First-principles data

DFT (PBEsol) predicts that nitratine (NaNO3) (space group R-3c) (at 6 GPa) has a lowest zone-centre optic mode frequency (negative when imaginary) of 17.16 cm-1.
DFT (PBEsol) predicts that YGaO3 (space group P63/mmc) has a lowest zone-centre optic mode frequency (negative when imaginary) of 90.06 cm-1.
DFT-LDA predicts that LiBiO3 (space group R3c) has a lowest zone-centre optic mode frequency (negative when imaginary) of 148.0 cm-1.
PET-MAD-S 1.6 (machine-learned potential) predicts that LiNPb (space group P4<sub>2</sub>/mmc) (under 3 GPa pressure) has a lowest zone-centre optic mode frequency (negative when imaginary) of -170.6 cm-1.
DFT (PBEsol) predicts that AlGaP<sub>2</sub> (space group R3m) ((0001) in-plane biaxial strain of +1.2%) has a lowest zone-centre optic mode frequency (negative when imaginary) of 90.68 cm-1.
CHGNet 0.3.0 (machine-learned potential) gives Si<sub>3</sub>Sn (space group P2<sub>1</sub>/m) a lowest zone-centre optic mode frequency (negative when imaginary) of 46.39 cm-1.
MACE-MPA-0 (machine-learned potential) gives wurtzite AsGa ((0001) in-plane biaxial strain of +1.5%) a lowest zone-centre optic mode frequency (negative when imaginary) of 61.00 cm-1.
Stillinger-Weber (force field) predicts that CdSSeZn (space group P3m1) has a lowest zone-centre optic mode frequency (negative when imaginary) of 89.43 cm-1.
PET-OMat-S (machine-learned potential) predicts that BaCr<sub>2</sub>O<sub>6</sub>Sn (space group P4/mmm) has a lowest zone-centre optic mode frequency (negative when imaginary) of -157.1 cm-1.
SevenNet-0 (machine-learned potential) gives Si3C (space group P-4m2) (+2.4% biaxial strain in the (001) plane) (remark: doubtful: it relaxed to a cell whose proportions differ from the given one's by over 8%) a lowest zone-centre optic mode frequency (negative when imaginary) of 224.0 cm-1.
DFT (PBEsol) predicts that Sr3NBi (space group Pm-3m) has a lowest zone-centre optic mode frequency (negative when imaginary) of 68.96 cm-1.
RPBE predicts that magnesite (CMgO<sub>3</sub>) has a lowest zone-centre optic mode frequency (negative when imaginary) of 188.0 cm-1.
r2SCAN meta-GGA gives CdZn<sub>2</sub> (space group P6/mmm) a lowest zone-centre optic mode frequency (negative when imaginary) of 51.37 cm-1.
DFT (PBE) predicts that In2GaP3 (space group Cm) has a lowest zone-centre optic mode frequency (negative when imaginary) of 53.15 cm-1.
PET-OMat-S (machine-learned potential) predicts that CoGe<sub>2</sub>Mn<sub>2</sub>Ru (space group P-6m2) has a lowest zone-centre optic mode frequency (negative when imaginary) of 36.58 cm-1.
SevenNet-0+D3(BJ) (machine-learned potential) predicts that GaN<sub>2</sub>Sc (space group R-3m) (same cell size and shape as ScInN<sub>2</sub>) has a lowest zone-centre optic mode frequency (negative when imaginary) of -132.4 cm-1.